Formula; Space group; Functional; Result
CuAu2Zn3; P4/mmm; DFT (r2SCAN); "net transport spin polarization along the majority-spin direction 0.00 %; ω_p,min over all directions 7.73 eV; largest principal plasma frequency 8.64 eV; bulk resistivity times mean free path, ρ_0λ 9.5 10⁻¹⁶ Ω m²; resistivity times electron mean free path along the axis where the product is smallest 8.9 10⁻¹⁶ Ω m²; (ρλ)_max (worst axis) 11.2 10⁻¹⁶ Ω m²"
Ni3Sn; Fm-3m; DFT (r2SCAN); "net transport spin polarization along the majority-spin direction 0.00 %; ω_p,min over all directions 5.99 eV; largest principal plasma frequency 5.99 eV; bulk resistivity times mean free path, ρ_0λ 7.1 10⁻¹⁶ Ω m²; resistivity times electron mean free path along the axis where the product is smallest 7.1 10⁻¹⁶ Ω m²; (ρλ)_max (worst axis) 7.1 10⁻¹⁶ Ω m²"
ZnInN2; I-42d; r2SCAN+rVV10; "net transport spin polarization along the majority-spin direction 0.00 %; root-mean-square Fermi speed ⟨v_F²⟩^(1/2) 3.98 10⁵ m/s; ω_p,min over all directions 4.17 eV; bulk resistivity times mean free path, ρ_0λ 11.4 10⁻¹⁶ Ω m²; resistivity times electron mean free path along the axis where the product is smallest 11.0 10⁻¹⁶ Ω m²; (ρλ)_max (worst axis) 11.6 10⁻¹⁶ Ω m²"
GeTe2 (germanium ditelluride); P-3m1; DFT (r2SCAN); "net transport spin polarization along the majority-spin direction 0.00 %; ω_p,min over all directions 7.75 eV; largest principal plasma frequency 8.90 eV; bulk resistivity times mean free path, ρ_0λ 8.8 10⁻¹⁶ Ω m²; resistivity times electron mean free path along the axis where the product is smallest 7.5 10⁻¹⁶ Ω m²; (ρλ)_max (worst axis) 9.7 10⁻¹⁶ Ω m²"
Sc27Os9C34; Cm; r2SCAN+rVV10; "net transport spin polarization along the majority-spin direction 0.00 %; root-mean-square Fermi speed ⟨v_F²⟩^(1/2) 2.83 10⁵ m/s; ω_p,min over all directions 0.76 eV; bulk resistivity times mean free path, ρ_0λ 35.8 10⁻¹⁶ Ω m²; resistivity times electron mean free path along the axis where the product is smallest 14.3 10⁻¹⁶ Ω m²; (ρλ)_max (worst axis) 187.6 10⁻¹⁶ Ω m²"
ZrTi; P-6m2; DFT (r2SCAN); "net transport spin polarization along the majority-spin direction 0.00 %; ω_p,min over all directions 3.60 eV; largest principal plasma frequency 3.85 eV; bulk resistivity times mean free path, ρ_0λ 13.8 10⁻¹⁶ Ω m²; resistivity times electron mean free path along the axis where the product is smallest 13.3 10⁻¹⁶ Ω m²; (ρλ)_max (worst axis) 14.0 10⁻¹⁶ Ω m²"
Dy6MgSc2HfS14; P2/m; r2SCAN+rVV10; "net transport spin polarization along the majority-spin direction 0.00 %; root-mean-square Fermi speed ⟨v_F²⟩^(1/2) 5.78 10⁵ m/s; ω_p,min over all directions 0.41 eV; bulk resistivity times mean free path, ρ_0λ 84.7 10⁻¹⁶ Ω m²; resistivity times electron mean free path along the axis where the product is smallest 29.6 10⁻¹⁶ Ω m²; plasma frequency along the direction where it is highest 3.11 eV"
HgCdGa; I4mm; r2SCAN+rVV10; "net transport spin polarization along the majority-spin direction 0.00 %; root-mean-square Fermi speed ⟨v_F²⟩^(1/2) 11.89 10⁵ m/s; ω_p,min over all directions 7.09 eV; bulk resistivity times mean free path, ρ_0λ 9.8 10⁻¹⁶ Ω m²; resistivity times electron mean free path along the axis where the product is smallest 9.5 10⁻¹⁶ Ω m²; (ρλ)_max (worst axis) 10.6 10⁻¹⁶ Ω m²"
YTe2Se; Cmcm; DFT (r2SCAN); "net transport spin polarization along the majority-spin direction 0.00 %; ω_p,min over all directions 0.42 eV; largest principal plasma frequency 8.14 eV; bulk resistivity times mean free path, ρ_0λ 19.3 10⁻¹⁶ Ω m²; resistivity times electron mean free path along the axis where the product is smallest 12.8 10⁻¹⁶ Ω m²; root-mean-square Fermi speed ⟨v_F²⟩^(1/2) 17.23 10⁵ m/s"
purple plague (AuAl2); Fm-3m; DFT (r2SCAN); "net transport spin polarization along the majority-spin direction 0.00 %; ω_p,min over all directions 7.77 eV; largest principal plasma frequency 7.77 eV; bulk resistivity times mean free path, ρ_0λ 10.1 10⁻¹⁶ Ω m²; resistivity times electron mean free path along the axis where the product is smallest 10.1 10⁻¹⁶ Ω m²; (ρλ)_max (worst axis) 10.1 10⁻¹⁶ Ω m²"
Ta2In2CS2; R-3m; DFT (r2SCAN); "net transport spin polarization along the majority-spin direction 0.00 %; ω_p,min over all directions 2.69 eV; largest principal plasma frequency 6.54 eV; bulk resistivity times mean free path, ρ_0λ 15.3 10⁻¹⁶ Ω m²; resistivity times electron mean free path along the axis where the product is smallest 11.5 10⁻¹⁶ Ω m²; (ρλ)_max (worst axis) 46.7 10⁻¹⁶ Ω m²"
Sb2O3F3; Amm2; r2SCAN+rVV10; "net transport spin polarization along the majority-spin direction 0.00 %; root-mean-square Fermi speed ⟨v_F²⟩^(1/2) 6.69 10⁵ m/s; ω_p,min over all directions 2.16 eV; bulk resistivity times mean free path, ρ_0λ 39.8 10⁻¹⁶ Ω m²; resistivity times electron mean free path along the axis where the product is smallest 25.8 10⁻¹⁶ Ω m²; (ρλ)_max (worst axis) 69.0 10⁻¹⁶ Ω m²"